{"compound": "a-InGaZnO₄ (low density, 4.75 g/cc)", "system": "O atom (bonded to 2 In and 2 Zn; 3.56 Å from the defect) at interstitial H (charge -1; as a hydroxyl; nearest metals In at 2.7 Å, In at 2.8 Å, In at 2.8 Å, Ga at 2.8 Å and Ga at 2.9 Å)", "method": "DFT (r2SCAN)", "remark": "such values missed their lab check; a learned potential made the glass; it may ionize in a larger cell; metals trap two of the electrons, and in HSE06 such forms are almost never as stable as charge +1; includes a lasting rearrangement of the glass", "¹⁷O NMR quadrupolar coupling parameter C_Q [MHz]": -3.06, "quadrupole asymmetry parameter η": 0.50}
{"compound": "amorphous 5:1:3 indium-gallium-zinc oxide", "system": "O atom (bonded to 3 In and 1 Zn; 2.62 Å from the defect) at an O vacancy (charge 0; the missing O was bonded to 2 In, 1 Ga and 1 Zn; nearest metals Ga at 1.7 Å, Zn at 1.7 Å, In at 2.5 Å, In at 3.0 Å and Ga at 3.5 Å)", "method": "LAK on r2SCAN geometries", "remark": "such values missed their lab check; a learned potential made the glass; the sign means little, as η is near 1", "¹⁷O NMR quadrupolar coupling parameter C_Q [MHz]": -1.99}
{"compound": "amorphous In-Ga-Zn oxide (In:Ga:Zn = 2:1:1)", "system": "O atom (bonded to 3 In and 1 Zn at 1.99 to 2.34 Å), defect-free, quenched sample 7", "method": "r2SCAN with semicore states", "remark": "such values missed their lab check; a learned potential made the glass", "¹⁷O NMR quadrupolar coupling parameter C_Q [MHz]": 3.37}
{"compound": "a-InGaO (In:Ga = 1:5)", "system": "O atom (bonded to 3 Ga; to 1 In and 3 Ga without the defect; 3.00 Å from the defect) at an O vacancy holding one H (charge -1; as H on metal; the missing O was bonded to 3 Ga; nearest metals Ga at 1.8 Å, Ga at 1.9 Å, Ga at 2.2 Å, Ga at 3.3 Å and Ga at 3.9 Å)", "method": "HSE06 on r2SCAN geometries", "remark": "such values missed their lab check; a learned potential made the glass; metals trap two of the electrons, and in HSE06 such forms are almost never as stable as charge +1", "¹⁷O NMR quadrupolar coupling parameter C_Q [MHz]": -2.87}